DFT results

| crystal | case | functional | remark | charge state of lowest formation energy over the whole Ge band gap [e] |
|---|---|---|---|---|
| Ge dangling bond (backed by three O) with added H near the interface of nitrided GeO2 on Ge(001) | 5.1 Å into the amorphous GeO2 from interface 1 | HSE06 | one site in one model; shallow levels aren't counted; a lower structure may be missing | 0.00 |